Computed values

Ga2PSb (P-4m2, no. 115), biaxially strained by +2% in the (001) plane | DFT-PBEsol | volume: 24.6 Å³/atom
Zn4Se2TeS (Fmm2) | DFT-PBEsol | volume: 22.8 Å³/atom
CaMgF4 (Cmc2_1, no. 36) | DFT-PBE (remark: doubtful) | hole mass (harmonic mean over directions): 8.176 m_e
half-Heusler TiPtGe (F-43m) | DFT-PBEsol | calculated smallest direct gap: 1.806 eV